Simulation summary

r2SCAN+rVV10 run on surface-hydroxylated α-Al2O3(0001) with bridge-bonded OH at an areal density of 15.3 nm⁻², band of the O-H stretch of OH bonded to two Al (2 modes per cell) at the reacting site before the step O-H* + (O)2HfCl2* → (O)3HfCl* + HCl (earlier: HfCl4 binds at O-H and loses Cl as HCl, then the grafted group loses Cl as HCl to another O-H), lateral cell size 1.4 nm² (remark: not checked against measurements) finished: infrared intensity per cell for polarization perpendicular to the surface = 25 km/mol
DFT-PBEsol run on H-passivated Si(100)-2×1 surface made up of H–Si–Si–H dimers, band of the C-H stretch of CH bonded to two C (5 modes per cell) at the reacting site after the step Si-H* + SiPh(OMe)3 → Si-SiPh(OMe)2* + MeOH, lateral cell size 1.2 nm² (remark: not checked against measurements; the product may have lower forms; rough, from few k-points) finished: absolute IR intensity A per cell (E ∥ surface, both directions summed) = 29 km/mol
DFT-PBEsol run on amorphous SiO2 with a surface OH density of 4.1 nm⁻², band of the Si-O stretch of OH bonded to Hf and Si (one mode per cell) at the reacting site after the step O-H* + HfCl4 → O-HfCl3* + HCl, lateral cell size 1.5 nm² (remark: not checked against measurements; one small patch, and a learned potential made the glass; the product may have lower forms; rough, from few k-points) finished: absolute IR intensity A per cell (E ∥ surface, both directions summed) = 150 km/mol
DFT-PBEsol run on amorphous InGaZnO4 with 6.9 OH per nm², band of the O-H stretch of OH bonded to Ga (the higher in wavenumber of 2 such; one mode per cell) at the reacting site after the step O-GaMe2* + H2O → O-GaMe(OH)* + CH4 (earlier: GaMe3 binds at O-H and loses Me as CH4), 1.2 nm² cell (remark: not checked against measurements; one small patch, and a learned potential made the glass; the product may have lower forms) finished: infrared intensity per cell for polarization perpendicular to the surface = 0.9 km/mol
r2SCAN+rVV10 run on hydroxylated monoclinic HfO2(-111), with 2.3 terminal OH and 2.3 bridging OH per nm², band of the Hf-Cl stretch of Cl bonded to Hf (mixed with the skeletal bend at Hf bonded to two Cl and three O; 2 modes per cell) at the reacting site before the step (O)2HfCl2* + H2O → (O)2HfCl(OH)* + HCl (earlier: HfCl4 binds at O-H and loses Cl as HCl, then the grafted group loses Cl as HCl to another O-H), 1.3 nm² cell (remark: not checked against measurements; less sure, as it couples to atoms that were held) finished: infrared intensity per cell for polarization perpendicular to the surface = 38 km/mol
rev-vdW-DF2 run on hydroxylated hexagonal La2O3(0001) with 10.0 × 10¹⁴ OH per cm², band of the Mo-O stretch of O bonded to La and Mo (one mode per cell) at the reacting site after the step O-H* + MoO2Cl2 → O-MoO2Cl* + HCl, lateral cell size 1.2 nm² (remark: not checked against measurements; one of several forms of this termination; the product may have lower forms) finished: infrared intensity per cell for polarization perpendicular to the surface = 37 km/mol
rev-vdW-DF2 run on β-Si3N4(0001) with 6.0 NH2 and 6.0 NH per nm², band of the skeletal bend at C bonded to O and Ru (mixed with the antisymmetric Ru-C stretch of C bonded to O and Ru; skeletal bend at Ru bonded to six C and N; the lower in wavenumber of 2 such; one mode per cell) at the reacting site after the step Ru(chd)(CO)3 → Ru(chd)(CO)2* + CO (chd = 1,3-cyclohexadiene), 1.5 nm² cell (remark: not checked against measurements; the product may have lower forms) finished: infrared intensity per cell for polarization perpendicular to the surface = 0.0 km/mol
DFT-PBEsol run on AlN(10-10) with 1 ML NH2 atop surface Al and 1 ML H atop surface N (one per site), band of the symmetric N-H stretch of NH2 bonded to Hf (2 modes per cell) at the reacting site before the step N-H* + N-Hf(NH2)3* → (N)2Hf(NH2)2* + NH3 (earlier: HfCl4 binds at N-H and loses Cl as HCl, then NH3 replaces the grafted group's Cl with NH2, releasing HCl (three times)), lateral cell size 0.9 nm² (remark: not checked against measurements; another conformer than in r2SCAN+rVV10; rough, from few k-points) finished: absolute IR intensity A per cell (E ∥ surface, both directions summed) = 13 km/mol
DFT-PBEsol run on Ru(0001), with a quarter layer of O in hcp hollows (2×2), band of the umbrella of CH3 bonded to Al and Ru (one mode per cell) at the reacting site after the step AlMe3 → AlMe2* + Me*, 1.0 nm² cell (remark: not checked against measurements; the product may have lower forms) finished: infrared intensity per cell for polarization perpendicular to the surface = 4.9 km/mol
rev-vdW-DF2 run on clean Ir(111), band of the symmetric C-H stretch of CH2 bonded to C and Ir (one mode per cell) at the reacting site after the step Pt(MeCp)Me3 → C9H15Pt* + H* (Pt(MeCp)Me3 dissociates at a C-H bond of the ring's methyl), lateral cell size 1.0 nm² (remark: not checked against measurements; the product may have lower forms) finished: infrared intensity per cell for polarization perpendicular to the surface = 0.7 km/mol
DFT-PBEsol run on clean Mo(110), band of the torsion of CH3 bonded to three Mo (mixed with the rock of CH3 bonded to three Mo; one mode per cell) at the reacting site after the step AlMe2(OiPr) → AlMe(OiPr)* + Me*, lateral cell size 1.1 nm² (remark: not checked against measurements; the product may have lower forms) finished: infrared intensity per cell for polarization perpendicular to the surface = 0.0 km/mol